Simulation summary

Na2H4NiSe2O10 (space group P-1) (-2% biaxial strain in the (100) plane) was studied in MACE-MPA-0 (machine-learned potential), where its ΔE vs. the undeformed cell equals 2.364 meV/atom and its average in-plane normal stress (+ tensile, − compressive) equals -1.700 GPa.
ordered Ge₀.₁₂₅Si₀.₈₇₅ (space group Amm2) (-1% isotropic strain within the (100) plane) was studied in PET-MAD-S 1.6 (machine-learned potential), where its ΔE vs. the undeformed cell equals 2.330 meV/atom and its average in-plane normal stress (+ tensile, − compressive) equals -1.858 GPa.
Ge₂N₄Si (space group Imma) (shear strain of +5.4% between the [001] and [100] directions) was studied in MACE-MPA-0 (machine-learned potential), where its ΔE vs. the undeformed cell equals 19.71 meV/atom and its σ_shear equals 12.27 GPa.
Within vdW-DF2, InN₃ScY (space group P3m1) (shear strain of +4.5% between the [11-20] and [1-100] directions) is found to have a ΔE vs. the undeformed cell of 8.598 meV/atom and a σ_shear of 4.357 GPa.
Within LDA, 1T-HfS₂ (-0.5% isotropic strain within the (0001) plane) is found to have a ΔE vs. the undeformed cell of 0.667 meV/atom and an average in-plane normal stress (+ tensile, − compressive) of -0.910 GPa.
Within PET-OMAD-S (machine-learned potential), ordered Mg₀.₄Zn₀.₆O (space group C2/m) (shear strain of +1.5% between the [010] and [100] directions) is found to have a ΔE vs. the undeformed cell of 0.757 meV/atom and a σ_shear of 1.700 GPa.
CdGa₂GeN₄ (space group I-4) (-0.75% isotropic strain within the (001) plane) was studied in SevenNet-l3i5 (machine-learned potential), where its ΔE vs. the undeformed cell equals 0.890 meV/atom and its average in-plane normal stress (+ tensile, − compressive) equals -1.521 GPa.
Cd4Hg4Te7Se (space group P3m1) (+0.8% biaxial strain in the (10-10) plane) was studied in SevenNet-l3i5 (machine-learned potential), where its ΔE vs. the undeformed cell equals 0.724 meV/atom and its average in-plane normal stress (+ tensile, − compressive) equals 0.403 GPa.
Fe₂MnNi₅ (space group C222) (+2% isotropic strain within the (001) plane) was studied in MEAM (force field), where its ΔE vs. the undeformed cell equals 8.703 meV/atom and its average in-plane normal stress (+ tensile, − compressive) equals 5.968 GPa.
Within PBE, GaPb₃ (space group P6₃/mmc) ((0001) biaxial strain, ε∥ = +3%, ε⊥ = 0) (remark: doubtful) is found to have a ΔE vs. the undeformed cell of 13.39 meV/atom.
O₃PbSn (space group Amm2) (-1.2% isotropic strain within the (001) plane) was studied in AM05, where its ΔE vs. the undeformed cell equals 3.274 meV/atom and its average in-plane normal stress (+ tensile, − compressive) equals -3.113 GPa.
cubic La₂O₃ (+1.6% isotropic strain within the (111) plane) was studied in r2SCAN, where its ΔE vs. the undeformed cell equals 5.438 meV/atom and its average in-plane normal stress (+ tensile, − compressive) equals 2.902 GPa.